Formula; Symmetry; Case; Theory; Remark; Result
orthorhombic Mo2TiZrGe2; Pmn21; -; LDA; doubtful: it includes the strain energy of another functional's geometry; E_f -0.56 eV per atom
orthorhombic Ir6VTi5; Immm; (001)-oriented surface, 12.1 Å slab; vdW-DF-cx; doubtful; E_vac − E_F 4.00 eV
orthorhombic InNaK2Sb2; Cmce; neutral point defect Vac_Sb (9-fold site), 24-atom host supercell, chemical potentials taken from the elemental phases; PBEsol; -; defect formation energy 1.82 eV
hexagonal GaV2C; P63/mmc; point defect Al_Ga, 1 out of 8; HSE06; -; electronic DOS in a window of about ±0.4 eV centered on the Fermi energy 0.406 states/eV per atom
monoclinic FeMn2; C2/m; (100)-oriented surface, 8.6 Å slab; r2SCAN; doubtful; "electronic DOS in a window of about ±0.2 eV centered on the Fermi energy 1.052 states/eV per atom; spin polarization P close to the Fermi level -11.27 %; largest atomic spin magnetic moment 3.594 μB"
monoclinic NpNa5O6; C2/m; point defect Sr_Na (site 3 of 3), 1 out of 15; SCAN+rVV10; -; "net spin magnetisation per cell 1 μB; largest atomic spin magnetic moment 0.339 μB"
monoclinic ZrBa2Li2S5; C2/m; (010)-oriented surface, 4.0 Å slab; HSE06; -; calculated lowest direct bandgap 3.537 eV
tetragonal RhIrLaAs2; P4/nmm; -; vdW-DF-cx; -; calculated bandgap 0.00 eV